| Crystal | Space group | Case | Method | Remark | Change of the net moment by a vacancy [μB] |
|---|---|---|---|---|---|
| SnPdPr₂O₇ | Imma | neutral vacancy on the O sublattice | GGA-PBEsol | 4f moments left out | 0.00 |
| Bi₄LaRb₅Te₁₀ | C2/m | neutral vacancy on the Te sublattice | r²SCAN+rVV10 | - | 0.00 |